Computed values

## Sc5SbSe4 (No. 71)
GGA-PBEsol results
volume: 20.6 Å³/atom

## AlZr3N (No. 63)
MS-PBEl results
volume: 17.6 Å³/atom

## LuLi2Ag3 (P-3m1)
GGA-PBEsol results
volume: 17.7 Å³/atom

## Bi4Hf5 (No. 87)
PET-OMat-S (machine-learned potential) results
volume: 26.2 Å³/atom

## Zr8NO2 (No. 164)
SevenNet-0 (machine-learned potential) results
volume: 19.0 Å³/atom

## TiHf3N (No. 221)
r²SCAN results
volume: 17.5 Å³/atom

## Ag3Ti (No. 225)
r²SCAN results
volume: 17.0 Å³/atom

## La4SrSe5 (No. 139)
r²SCAN results
volume: 28.8 Å³/atom

## Sc4SiTe3 (No. 139)
GGA-PBEsol results
volume: 23.4 Å³/atom

## Ag3Ni4Co5 (No. 8)
MACE-MPA-0 (machine-learned potential) results
volume: 12.8 Å³/atom

## Pd3RuSi2Ge2 (No. 6)
vdW-DF-cx results
volume: 15.1 Å³/atom

## BiAlSe (No. 11)
r²SCAN+D3(BJ) results
volume: 29.9 Å³/atom

## double perovskite CrCa2SbO6
r²SCAN results
volume: 11.5 Å³/atom

## Zn2IrGe (No. 194)
r²SCAN results
volume: 15.4 Å³/atom

## Hf3Ti2NbCoSb2 (Amm2)
r²SCAN results
volume: 19.0 Å³/atom

## LuYSb2O8 (No. 5)
GGA-PBEsol results
volume: 12.1 Å³/atom